Calculated properties

crystal	system	functional	remark	core-level Cu 2p3/2 binding-energy shift (relative to Cu bonded to 2 O and 2 C in gaseous Cu(hfac)(vtms)) [eV]
hydroxylated monoclinic HfO2 (-111) facet with 2.3 terminal OH and 2.3 μ-OH groups per nm²	Cu atom (in C5H12CuSi; bonded to 2 C, and to 2 O of the surface) of the adsorbed product of the step O-H* + Cu(hfac)(vtms) → O-Cu(vtms)* + Hhfac (vtms = vinyltrimethylsilane), areal coverage of 0.76 per square nanometer	PBEsol ΔSCF on r2SCAN+rVV10 geometries	not checked against measurements; the product may have lower forms; less sure for a transition metal in a compound	-1.22